Calculated properties

Task: estimate the DFT-LDA result for ordered CuGaSe0.5S1.5 (C2).
Answer: energy relative to the composition-weighted average of CuGaSe2 and CuGaS2 in their I-42d forms 2.951 meV atom⁻¹